Experimentally, Bi (phase not stated) has a mean surface energy of 0.55 J/m² (523 K). With DFT-LDA, we obtain for the rhombohedral Bi(11-20) surface (t<sub>film</sub> = 9.2 Å) a surface energy γ of 0.5 J m-2.

Experiment gives HfC (phase not stated) a mean surface energy of 2.13 J/m² (1723 K, multiphase equilibrium). Calculations on the B1 HfC(001) surface (t<sub>film</sub> = 9.2 Å) with DFT-LDA yield a surface energy γ of 2.1 J m-2.

With MACE-MPA-0 (machine-learned potential), we obtain for the GaInO<sub>3</sub>(11-20) surface (space group R3c, no. 161) (t<sub>film</sub> = 10.5 Å) a surface energy γ of 1.1 J m-2.

With r2SCAN meta-GGA, we obtain for the α-PbF<sub>2</sub>(001) surface (space group Pnma, no. 62) (t<sub>film</sub> = 15.3 Å) a surface energy γ of 0.3 J m-2.